Calculated properties

Calculations on the (0001) facet of rhombohedral Pt3IrSb8 [R-3] (7.5 Å film) with r2SCAN+rVV10+SOC yield a work function of 4.6 eV. Calculations on the (110) surface of Hf2Pt3Pd [P4mm] (9.7 Å film) with PBEsol yield a work function of 4.5 eV. Calculations on the (11-20) facet of rhombohedral AlPtBa2 [R3m] (8.9 Å film) with PBEsol yield a work function of 2.7 eV. With HISS, we obtain for the (10-11) facet of hexagonal SnNi [P6/mmm] (8.3 Å film) a work function of 4.8 eV. Calculations on the (11-20) facet of trigonal Al3AgTi2 [P3m1] (7.3 Å film) with HSE06 yield a work function of 3.8 eV. With PBEsol, we obtain for the (010) surface of Zn2SnAs3 [Cc] (18.3 Å film) a work function of 5.3 eV. Calculations on the (100) surface of Mn2Fe2Co3 [Imm2] (3.6 Å film) with r²SCAN (remark: doubtful) yield a work function of 4.0 eV. Calculations on the (11-20) facet of rhombohedral AlCoTi2 [R3m] (5.7 Å film) with PBEsol yield a work function of 3.6 eV. Calculations on the (110) surface of MgPt8 [I4/mmm] (5.9 Å film) with PBEsol yield a work function of 5.6 eV. With HSE06, we obtain for a (100)-oriented slab of AgTiZr (about 9 Å thick) a work function of 3.4 eV. With HSEsol, we obtain for the (110) facet of tetragonal Ni2PdTi3 [P4/mmm] (7.9 Å film) a work function of 4.1 eV. Calculations on the (10-11) facet of trigonal SnCu2P2 [P-3m1] (11.8 Å film) with PBEsol yield a work function of 4.5 eV. With BEEF-vdW, we obtain for the (110) facet of tetragonal MoP [I41md] (4.5 Å film) a work function of 5.1 eV. Calculations on a (10-10)-oriented slab of Al3NiSc3Si2 (about 11 Å thick (on the ordered crystal's own axes), with Ti for the outermost Sc) with r²SCAN yield a work function of 3.9 eV. Calculations on the (100) facet of tetragonal NiBaSi [P4/nmm] (12.0 Å film) with r²SCAN yield a work function of 2.7 eV. With r2SCAN+SOC, we obtain for the (0001) surface of TaRh3 [P63/mmc] (6.6 Å film) a work function of 5.0 eV.